We ran r2SCAN on Nb4Mo2Ga3C3 (space group C2/c) and found that its energy above hull is 42 meV/atom.
When trigonal MgIn6Sn2 (space group P-3m1) is calculated with r2SCAN, the energy above hull is 92 meV/atom.
When trigonal HfTi3Mn8 (space group P3m1) is calculated with r2SCAN, the energy above hull is 2 meV/atom.
When triclinic Ca4C3S (space group P-1) is calculated with r2SCAN, the energy above hull is 112 meV/atom, the cohesive energy is 4.94 eV/atom, the states at Fermi level is 0.03 per eV per atom, the unenhanced Sommerfeld coefficient is 0.48 mJ/(mol K²) and the density is 2.35 g/cm³.
We ran r2SCAN+rVV10 on Ba4AuSbI2 (space group P2/m) and found that its energy above hull is 47 meV/atom, its cohesive energy is 3.69 eV/atom, its states at Fermi level is 0.38 per eV per atom, its unenhanced Sommerfeld coefficient is 7.12 mJ/(mol K²), its density is 5.41 g/cm³ and its formation energy with spin-orbit coupling is -1.390 eV/atom.
We ran r2SCAN on Cr5Rh6Ga (space group Immm) and found that its energy above hull is 21 meV/atom.
We ran r2SCAN on tetragonal VCr3Al2 (space group P4mm) and found that its energy above hull is 36 meV/atom.
We ran r2SCAN on orthorhombic Ba2BiF8 (space group Imm2) and found that its energy above hull is 52 meV/atom, its cohesive energy is 4.52 eV/atom and its formation energy with spin-orbit coupling is -3.256 eV/atom.
When monoclinic In4Sn3 (space group P21/m) is calculated with r2SCAN, the energy above hull is 68 meV/atom.
We ran r2SCAN on orthorhombic In5Ge (space group Cmmm) and found that its energy above hull is 118 meV/atom.
When tetragonal LiPuAsO (space group P4/nmm) is calculated with r2SCAN, the energy above hull is 7 meV/atom.
We ran r2SCAN on Ca6N3H2 (space group C2/m) and found that its energy above hull is 17 meV/atom, its cohesive energy is 3.78 eV/atom and its density is 2.41 g/cm³.
When tetragonal In2Al (space group I4/mcm) is calculated with r2SCAN, the energy above hull is 96 meV/atom.
When tetragonal CeMg (space group P4/mmm) is calculated with r2SCAN, the energy above hull is 44 meV/atom.
We ran r2SCAN+rVV10 on tetragonal Ca5BiP2 (space group I4/mcm) and found that its energy above hull is 0.0 meV/atom, its cohesive energy is 3.83 eV/atom and its formation energy with spin-orbit coupling is -1.234 eV/atom.
When tetragonal Ce2VCdAs2O2 (space group P-4m2) is calculated with r2SCAN, the energy above hull is 65 meV/atom, the states at Fermi level is 0.47 per eV per atom and the unenhanced Sommerfeld coefficient is 8.88 mJ/(mol K²).
When monoclinic FeVSe3 (space group P21) is calculated with r2SCAN+rVV10, the energy above hull is 71 meV/atom, the cohesive energy is 4.22 eV/atom and the density is 5.33 g/cm³.
When SrBiTeO6 (space group P-31c) is calculated with r2SCAN, the energy above hull is 66 meV/atom, the cohesive energy is 4.21 eV/atom and the formation energy with spin-orbit coupling is -1.553 eV/atom.
When monoclinic Ba3NS (space group C2/c) is calculated with r2SCAN+rVV10, the energy above hull is 85 meV/atom, the cohesive energy is 4.19 eV/atom and the density is 4.50 g/cm³.
We ran r2SCAN on monoclinic Sm2RuGe2 (space group C2/m) and found that its energy above hull is 16 meV/atom.
When rhombohedral Ba2AgSi (space group R3m) is calculated with r2SCAN+rVV10, the energy above hull is 67 meV/atom, the cohesive energy is 3.46 eV/atom, the states at Fermi level is 0.19 per eV per atom, the unenhanced Sommerfeld coefficient is 1.80 mJ/(mol K²) and the density is 4.31 g/cm³.
Measurements on CeP (Fm-3m) find a density of 5.56 g/cm³ (X-ray). We ran r2SCAN on CeP (space group Cmmm) and found that its energy above hull is 384 meV/atom, its cohesive energy is 5.06 eV/atom and its density is 6.20 g/cm³.
When cubic Rh2CoAl (space group Fm-3m) is calculated with r2SCAN, the energy above hull is 37 meV/atom, the states at Fermi level is 0.41 per eV per atom and the unenhanced Sommerfeld coefficient is 3.88 mJ/(mol K²).
We ran r2SCAN on triclinic MgIn3Ga (space group P-1) and found that its energy above hull is 67 meV/atom.